Calculated properties

r2SCAN ΔSCF run on amorphous oxide of In and Ga in the atomic ratio 1:2, Ga atom (neighbours O at 1.80, 1.82, 1.90 and 1.99 Å; nearest metal Ga at 2.97 Å; 2.1 Å from the defect) at an O vacancy (charge +2; the missing O was bonded to 1 In and 2 Ga; nearest metals Ga at 2.1 Å, Ga at 2.2 Å, In at 2.9 Å, In at 3.3 Å and Ga at 3.4 Å) (remark: not checked against measurements; a learned potential made the glass; without the cell's charged background, about 0.2 eV higher per unit of positive charge) finished: XPS chemical shift ΔE_b of the Ga 2p level relative to its mean in the defect-free film = 0.34 eV
rev-vdW-DF2 run on bare rutile SnO2(110), ordered monolayer of the carboxylic acid C8H8O2 (R-COOH → RCOO* + H*, R = benzyl, H* on a surface anion), 3.11 molecules per nm², 2 per cell (remark: this kind of calculation missed its lab check; sensitive to the slab's thickness; such changes were mostly too negative) finished: coating-induced work function change Δφ from the vacuum level shift under flat-band conditions = -1.58 eV
a mean-field microkinetic model on r2SCAN+rVV10//rev-vdW-DF2 (worse than guessing on published processes) run on thermal ALD of IrSi on Si-terminated IrSi(011) (axes b < a < c) from Ir(C2H4)2Cp, then SiCl4, then H2, doses: 10 Pa for 2 s then 100 Pa for 10 s then 100 Pa for 10 s, with 5 s purges (remark: this model missed its lab check; growth from the precursor alone may be false; the model has no sink for the precursor's carbon, so any that stays limits growth; self-limited growth; the deposit may be partly another silicide or the metal) finished: net per-cycle Ir growth at 400 °C = 0.96 atoms/nm²
DD-r2SCAN + one-dimensional multiphonon theory with HSE06 coupling run on silicon, complex of an arsenic substitutional and an interstitial nitrogen atom, μ_tot(q = +1) = 1 μB, μ_tot(q = 0) = 0 μB (remark: one charge is never the lowest (negative U); such values missed their lab check badly, and real capture can be far faster) finished: σ_p(T = 300 K) for direct multiphonon capture of a hole at a defect of charge 0 = 2.6e-15 cm²
r2SCAN run on tetragonal P42/nmc Hf₀.₅Zr₀.₅O₂ with Er substituting 6.25% of the cation sites and charge-compensating vacancies on 1.56% of the O sites, ε_xx = ε_yy = +2% referred to the polar phase's (001) plane, this phase's own lowest-energy orientation, one SQS realization, Hf₁₅Zr₁₅Er₂O₆₃ (remark: not checked against measurements; the tetragonal cell is distorted, and is tetragonal only on average) finished: shortest edge length of the pseudo-cubic unit cell = 5.167 angstrom, median of the three pseudocubic lattice parameters = 5.169 angstrom, maximum pseudocubic lattice parameter = 5.382 angstrom
r2SCAN run on amorphous In-Zn oxide (In:Zn = 1:2), Zn atom (bonded to 4 O; 3.11 Å from the defect) at interstitial H (charge -1; as H on metal; nearest metals Zn at 1.6 Å, In at 2.2 Å, Zn at 2.4 Å, In at 3.1 Å and Zn at 3.1 Å) (remark: not checked against measurements; a learned potential made the glass; usually not the lowest form at this charge; without the cell's charged background, about 0.2 eV higher per unit of positive charge; with the core hole its sign may differ) finished: initial-state zinc 1s core-electron binding energy minus its mean value in the film without defects = 0.19 eV, initial-state zinc 1s core-electron binding energy minus that of the same atom without the defect = 0.05 eV
HSE06 run on sapphire (aluminum oxide), complex of a germanium atom occupying an aluminum lattice site and a nitrogen atom occupying an oxygen lattice site, charge -1, spin 1/2, about C1 symmetry, nucleus: O with 3 Al at 1.82 to 1.98 Å and 1 Ge at 1.98 Å, 1.98 Å from the atom with the most spin, mean of 2 alike (remark: this charge is never the stable one) finished: PAW-sphere p spin population of the atom = 0.076 electrons
rev-vdW-DF2//r2SCAN+rVV10 run on GaMe3 adsorbed on GaN(10-10), with one OH on each top Ga and one H on each top N, adsorbed as the whole molecule, 1.01 per square nanometre (remark: not checked against measurements) finished: energy of adsorption, negative when adsorption is favorable = -0.80 eV
r2SCAN run on cobalt monosilicide (P2₁3, #198), unsupported 0.76-nm-thick nanosheet with (111) faces, made, N-covered top face (3 atoms per nm², ordered), Co termination cut 0.71 Å above the next Si layer, opposite face unlike it, 12 atomic planes, current along [12̄1] at 300 K (remark: not checked against measurements; magnetic here, unlike the bulk, perhaps spuriously; functionals differ widely on its moments) finished: conductance per unit width in the ballistic limit (Fermi energy shifted by -0.2 eV) = 1.83 G₀/nm, conductance per unit width in the ballistic limit (Fermi energy shifted by -0.1 eV) = 1.18 G₀/nm, conductance per unit width in the ballistic limit (Fermi energy shifted by +0.1 eV) = 1.47 G₀/nm, conductance per unit width in the ballistic limit (Fermi energy shifted by +0.2 eV) = 1.26 G₀/nm
G0W0@ωB97X-D3(BJ)//ωB97X-D3(BJ) run on gaseous Cu(dmae)2, name: bis(2-dimethylaminoethoxo)copper (remark: not checked against measurements) finished: binding energy of occupied level 43 counted down from the HOMO, degenerate levels counted once = 20.7 eV, binding energy of occupied level 44 counted down from the HOMO, degenerate levels counted once = 23.2 eV, binding energy of occupied level 45 counted down from the HOMO, degenerate levels counted once = 23.4 eV, binding energy of occupied level 46 counted down from the HOMO, degenerate levels counted once = 28.3 eV, binding energy of occupied level 47 counted down from the HOMO, degenerate levels counted once = 29.2 eV
r2SCAN run on amorphous In-Ga-Zn oxide (In:Ga:Zn = 1:2:1), In atom (bonded to 5 O; to 6 O without the defect; 2.31 Å from the defect) at an O vacancy holding one H (charge +1; as H on metal; the missing O was bonded to 2 In and 1 Ga; nearest metals Ga at 1.9 Å, In at 2.3 Å, In at 2.3 Å, Zn at 3.0 Å and In at 3.7 Å) (remark: such values missed their lab check, which had only other elements; a learned potential made the glass) finished: ¹¹⁵In quadrupole coupling C_Q (eQV_zz/h) = 88 MHz, EFG asymmetry parameter η = 0.32
optB88-vdW on rev-vdW-DF2 geometries run on bare (100)-oriented TiN surface, ordered monolayer of the sulfonic acid C8H18O3S (R-SO3H → RSO3* + ½ H2, R = octyl), molecules packed at 3.74 per nm², 1 to a cell (remark: not checked against measurements) finished: monolayer formation energy per molecule from the uncoated substrate and the vapor (negative values favorable) = -3.64 eV